Computed values

LaHCl₂ [P6₃/mmc] by HSE06 => net magnetic moment μ 0.00 μB per atom
CoFeO2(OH)2 [P21/c] by r²SCAN+U => net magnetic moment μ 0.00 μB per atom
goethite (iron oxyhydroxide) by r2SCAN => net magnetic moment μ 0.00 μB per atom
CsAuBrCl₂ [P4/mmm] by r²SCAN+rVV10 => net magnetic moment μ 0.00 μB per atom
Cs3Ba2As2I [P4/nmm] by PBE => net magnetic moment μ 0.00 μB per atom
V₃Cr₂B₂C₃ [Cmmm] by r2SCAN => net magnetic moment μ 0.00 μB per atom
Ni₂BeSi [P2₁] by r2SCAN => net magnetic moment μ 0.00 μB per atom
Ni3Pt [I4/mmm] by PBE => net magnetic moment μ 0.61 μB per atom; vs measured: Ni0.75Pt0.25 (alloy): saturation moment per atom 0.44 μB
Na₃Ni₁₀O₂₀ [P1̄] by r²SCAN+rVV10 (remark: the magnetic order is undecided) => net magnetic moment μ 0.03 μB per atom
AgFeF₄ [R3̄] by r2SCAN => net magnetic moment μ 0.00 μB per atom
TlCr5Te8 [C2/m] by r2SCAN => net magnetic moment μ 1.07 μB per atom
BiVO₄ (bismuth vanadate) [C2] by PBE => net magnetic moment μ 0.00 μB per atom
LiMn₂FeC [P4/mmm] by r2SCAN => net magnetic moment μ 0.00 μB per atom
Pb7Te6I2 [P1] by PBEsol => net magnetic moment μ 0.00 μB per atom
LuPt₄Al [I4/mmm] by r2SCAN => net magnetic moment μ 0.00 μB per atom
α-cesium chromium triiodide by r2SCAN => net magnetic moment μ 0.80 μB per atom
Cs₂LiBr₃ [Pmmm] by r²SCAN+rVV10 => net magnetic moment μ 0.00 μB per atom
TaV2B4S [P-6m2] by r2SCAN => net magnetic moment μ 0.00 μB per atom
Tl4GeTe3 [I4/mcm] by r²SCAN+rVV10 => net magnetic moment μ 0.00 μB per atom
CaMgTe₂ [P3m1] by r²SCAN+rVV10 => net magnetic moment μ 0.00 μB per atom
MgNiO(OH)F [P3m1] by r²SCAN+U (remark: the magnetic order is undecided) => net magnetic moment μ 0.11 μB per atom
SiO₂ (silica) [Immm] by PBE => net magnetic moment μ 0.00 μB per atom
MnTi₃N₃ [P4/mmm] by r2SCAN => net magnetic moment μ 0.00 μB per atom
Mg₅Ni₃Sb [C2] by r2SCAN => net magnetic moment μ 0.00 μB per atom
Zr2AgH2 [I4/mmm] by r²SCAN+D3 => net magnetic moment μ 0.00 μB per atom
Ag2Pd3Se4 [P21/c] by r²SCAN+rVV10 => net magnetic moment μ 0.00 μB per atom
CaLuCrO4 [Pc] by r²SCAN+U => net magnetic moment μ 0.00 μB per atom
NaMn₂O₄ [P4₁22] by r2SCAN => net magnetic moment μ 0.00 μB per atom
Cr₃O(SeO₃)₂F₅ [P1] by r²SCAN+rVV10 => net magnetic moment μ 0.00 μB per atom
L12 TaCo₃ by PBE => net magnetic moment μ 0.00 μB per atom
FeC₇Br₂ [P2/m] by r²SCAN+rVV10 (remark: the magnetic order is undecided) => net magnetic moment μ 0.40 μB per atom
RbNa2FeO2 [I4/mmm] by r2SCAN => net magnetic moment μ 0.00 μB per atom